RuAl (Pm-3m), H-O pair (interstitial H and interstitial O), CsCl type structure, 108-site supercell, 3.95 Å apart, sharing no host neighbours, H beside 2 Ru and 2 Al, O beside 2 Al | r2SCAN | change in the relaxation volume on pairing: -0.1 Å³ | largest displacement of a host atom: 0.32 Å | Bader charge of H: -0.52 e | shortest H-Ru distance: 1.68 Å | Bader charge of O: -1.42 e | shortest O-Al distance: 1.80 Å
tetragonal (P42/nmc) ZrO2 with Zn on 6.25% of the cation sites and Mo on 6.25% of the cation sites, stress-free, one quasi-random Zr28Zn2Mo2O64 cell | r2SCAN+rVV10 (remark: not checked against measurements; the tetragonal cell is distorted, and is tetragonal only on average) | shortest edge of the pseudocubic cell: 5.077 Å | middle edge of the pseudocubic cell: 5.096 Å | longest edge of the pseudocubic cell: 5.213 Å
the transition state in the aqueous oxidation of the Si-H bond of Si-H on the dimer of a nine-atom cage cut from Si(100) and capped with H (a cluster model of silicon) by peracetic acid with HF, 3 further explicit waters, etchant at 1 mol/L, its parts already together, one-step oxidation; at this point: Si-O forms, H-O forms, Si-H breaks, O-O breaks and 4 H transfers | ωB97M-V/SMD//B3LYP-D4 | Si-H Wiberg bond order (bond to the leaving group): 0.66 | intrinsic atomic orbital charge on the central Si: 0.38 e | intrinsic atomic orbital charge on the leaving H: -0.09 e | Si-O Wiberg bond order (forming bond): 0.43
N-decorated O vacancy near the interface of amorphous SiO2 on amorphous InGaZnO4, distance from interface 2 into the amorphous InGaZnO4: 1.2 Å | HISS (remark: one site in one model; includes a wider rearrangement of the stack; a lower structure may be missing; the defect moves or rebonds away from this site; an unsure charge correction; not checked against measurements) | passivation reaction energy (negative if exothermic) exchanging atoms with N2 molecules (Fermi level at mid-gap of amorphous InGaZnO4): 0.39 eV | passivation reaction energy (negative if exothermic) from NH3, releasing 3/2 H2 (Fermi level at mid-gap of amorphous InGaZnO4): 1.62 eV
the gas-phase dissociative ionization e⁻ + MoCl2(NCMe)2 → MoCl(NCMe)2 + Cl⁺ + 2 e⁻, NCMe: acetonitrile | r2SCAN-D4//ωB97X-D3(BJ) (remark: not checked against measurements) | thermochemical threshold energy at 0 K: 15.79 eV
diffusion of the pair of substitutional Ge and a vacancy on Si sites along the Σ13 (510)[001] symmetric tilt grain boundary in diamond-cubic Si, charge 0 | r2SCAN (remark: not checked against measurements) | migration barrier (along [001]): 2.21 eV | migration barrier (along [1-50]): 2.32 eV | migration barrier in the easiest direction minus the bulk's: 1.69 eV | migration barrier in the easiest direction minus the bulk's, plus the segregation energy: 0.16 eV
amorphous oxide of In and Ga in the atomic ratio 1:2, Ga atom (neighbours O at 1.80, 1.83 and 1.85 Å; H at 1.70 Å; nearest metal Ga at 3.03 Å; 1.7 Å from the defect) at an O vacancy holding one H (charge +1; as H on metal; the missing O was bonded to 1 In and 3 Ga; nearest metals Ga at 1.9 Å, Ga at 1.9 Å, Ga at 2.4 Å, In at 2.7 Å and Ga at 3.2 Å) | LAK on r2SCAN geometries (remark: such values missed their lab check; a learned potential made the glass) | quadrupole coupling C_Q of ⁷¹Ga: 17.0 MHz | field-gradient asymmetry η: 0.10
monoanion [As(C2H4NO2)(OH)3]⁻ in water solution, seesaw, singlet, ligand bound by 1 amine N; ligand, in any protonation state: glycinate | ωB97M-V/SMD//B3LYP-D4 with no outer waters | HOMO energy: -8.848 eV | LUMO energy (may be a diffuse state): 1.166 eV | continuum solvation energy: -307.9 kJ/mol | dipole moment (about the center of mass): 14.16 D